We ran r2SCAN on the (001) dicopper antimonide surface (P4/nmm) and found that its work function is 4.6 eV.
We ran r2SCAN on the (311) ReMoV2 surface (Fm-3m) and found that its work function is 4.0 eV.
When the (015) Ta2ZrB4 surface (Immm) is calculated with r2SCAN, the work function is 4.5 eV.
When the (11-20) Cd2Ag3Ba surface (P6/mmm) is calculated with r2SCAN, the work function is 3.5 eV.
When the (10-10) surface of Re2B3 (P63/mmc) is calculated with r2SCAN, the work function is 5.0 eV.
We ran PBEsol on the (112) Al47MnSc16 surface (I4/mmm) and found that its work function is 4.0 eV.
When the (103) Al2Ga2Sr surface (I4/mmm) is calculated with r2SCAN, the work function is 3.9 eV.
We ran r2SCAN on the (001) Zr2Y3N4 surface (C2/m) and found that its work function is 3.6 eV.
When the (102) surface of Sc2Au (Pnma) is calculated with r2SCAN, the work function is 3.0 eV.
We ran PBEsol on the (101) W5Si3-type Cr5Si3 surface (spin-restricted) and found that its work function is 4.6 eV.
We ran r2SCAN on the (111) antiperovskite ZnNi3C surface (spin-restricted) and found that its work function is 5.2 eV.
We ran r2SCAN on the (001) Cu3SiSe4 surface (I-42m) and found that its work function is 5.5 eV.
We ran r2SCAN on the (101) Mn4ZrYGe4 surface (P4/mmm) and found that its work function is 4.6 eV.
When the (321) AuRhNb6 surface (Pm-3) is calculated with PBEsol, the work function is 4.0 eV.
When the (21-30) surface of Zr3Ti2Ga3 (P63/mcm) is calculated with r2SCAN, the work function is 4.0 eV.
We ran r2SCAN+rVV10 on the (001) BiAg3Se4 surface (I-42m) and found that its work function is 5.6 eV.
When the (001) surface of Pd5PbSe2 (I4/mmm) is calculated with r2SCAN+rVV10, the work function is 5.0 eV.
When the (110) In5Pd2Sr surface (Immm) is calculated with r2SCAN, the work function is 3.3 eV.
We ran r2SCAN+rVV10 on the (100) Ti3MgN4 surface (I4/mmm) and found that its work function is 2.8 eV.
When the (10-10) Ti3Hf5N surface (P6_3/mcm) is calculated with r2SCAN, the work function is 3.0 eV.
When the (011) B19 IrMo surface is calculated with r2SCAN, the work function is 4.6 eV.
When the (001) Nb5Si2As surface (I4/mcm) is calculated with r2SCAN, the work function is 4.1 eV.
When the (331) L21 InTiNi2 surface (spin-restricted) is calculated with r2SCAN, the work function is 4.0 eV.
We ran r2SCAN on the (01-11) Sc2O surface (P-3m1) and found that its work function is 3.3 eV.